* orthorhombic Ga$_{2}$Al$_{2}$PSb$_{2}$As (Pmm2): PET-OMat-S (machine-learned potential) V/N 26.0 Å^3/atom
* rhombohedral IrPd$_{3}$As$_{8}$ (R$\bar{3}$), silicon substituting for arsenic (SiAs) (next to 1 As and 3 Pd), substituted fraction x = 1/16: PET-OMat-S (machine-learned potential) energy of substitution 0.39 eV
* tetragonal Pr$_{2}$Pt$_{2}$In(100) surface (P4/mbm), 3.9 Å thin film: GGA-PBEsol density of states within about 0.2 eV of the Fermi energy 3.059 states/eV per atom, degree of spin polarisation around E$_{F}$ 83.90 %, maximum spin magnetic moment on a single atom 2.215 μB
* tetragonal BaNi$_{2}$Ga$_{2}$(100) surface (I4/mmm), 8.3 Å thin film: r²SCAN nearest-neighbor distance averaged over all atoms 2.579 angstrom, extent of the slab's atomic coordinates along the surface normal 6.486 angstrom, shortest interatomic distance 2.389 angstrom
* tetragonal CaPdGa$_{2}$Ge (I4mm), neutral calcium antisite on the palladium site (CaPd), supercell of 25 atoms: r2SCAN+rVV10 density of states within about 0.4 eV of the Fermi energy 0.268 states/eV per atom
* monoclinic ZrTeS$_{4}$ (P2/m): MACE-MPA-0+D3(BJ) (machine-learned potential) formation enthalpy -0.81 eV/atom
* monoclinic Ga$_{2}$AlPAs$_{2}$ (C2), lead substituting for aluminum (PbAl), substituted fraction x = 1/6: SCAN (remark: doubtful: it includes the strain energy of another functional's geometry) energy of substitution 2.49 eV
* triclinic Rb$_{4}$Cd$_{4}$O$_{2}$Se$_{3}$S (P1): HSE ρ 4.742 g/cm3, nearest-neighbor distance averaged over all atoms 2.518 angstrom, lattice constant a 6.959 angstrom, lattice constant b 7.511 angstrom, unit-cell parameter c 8.561 angstrom, average distance d$_{avg}$ from Se to the 3 nearest atoms 2.719 angstrom
* NaCaCoH6 (F-43m), (110) surface, 4.9 Å film: HSE IP 6.33 eV
* monoclinic Sc$_{4}$GaTe$_{2}$Se (P2/m), neutral tellurium self-interstitial (Te$_{\mathrm{i}}$), 32-atom host supercell, chemical potentials taken from the elemental phases: HSE (remark: doubtful: it includes the strain energy of another functional's geometry) formation energy 2.13 eV
* rhombohedral La$_{4}$Ga$_{2}$Al (R$\bar{3}$m): r²SCAN density of states within about 0.4 eV of the Fermi energy 0.889 states/eV per atom
* CoAl4 (I4/mmm), neutral C interstitial, 25-atom cell: AM05 density of states within about 0.4 eV of the Fermi energy 0.415 states/eV per atom